Computed values

Calculations on Ag₂ZnSiTe₄ (space group I4̄, #82) with r²SCAN yield a B0 of 47 GPa.
With r²SCAN, we obtain for Ni₅B₃ (space group I4/mcm, #140) a B0 of 271 GPa.
With r²SCAN, we obtain for Sc3GaN (space group Pm-3m) a B0 of 119 GPa.
With r²SCAN, we obtain for Sc2SnSb (space group Cmcm) a B0 of 71 GPa.